We ran DFT-LDA on AlIn3PAsSb2 (Amm2) (remark: doubtful: it includes the strain energy of another functional's geometry) and found that its energy of formation is -0.14 eV per atom.